BaVCoP<sub>2</sub> (space group I-4m2); MS-B86bl; calculated E<sub>gap</sub> 0.00 eV
Nb<sub>3</sub>Mn<sub>5</sub>Co<sub>3</sub>Ga (space group P3m1); DFT (PBEsol); electronic DOS in a window of about ±0.4 eV centered on the Fermi energy 1.198 states/eV per atom; Hill shear modulus 95.56 GPa; Hill-averaged Young's modulus 255.0 GPa; elastic stiffness constant C<sub>11</sub> 401.5 GPa; elastic stiffness constant C<sub>12</sub> 186.5 GPa; elastic stiffness constant C<sub>13</sub> 184.1 GPa
MoClI<sub>3</sub> (space group P6<sub>3</sub>mc), fixed HfClI<sub>3</sub> cell; HSE06+D3; calculated E<sub>gap</sub> 2.03 eV
ScTiRh<sub>2</sub> (space group P4/mmm); r2SCAN meta-GGA; calculated E<sub>gap</sub> 0.00 eV